First-principles data

At the AM05 level, Au₅Pt (space group Cmmm) shows a DOS within ~0.2 eV of EF of 0.307 states/eV per atom. At the DFT (PBEsol) level, F₆HgNi (space group R3̄) (remark: doubtful) shows a total (electronic + ionic) dielectric constant of 9.5. According to DFT (PBEsol), AgGaHg₂Te₄ (space group I4̄2m) has a lowest ω_opt(Γ) (< 0 if imaginary) of 24.80 cm^-1. At the DFT (r2SCAN) level, InLi₂Pd (space group F4̄3m) shows a λ of 0.398 and an average distance an electron travels between collisions at 300 K of 11.28 nm.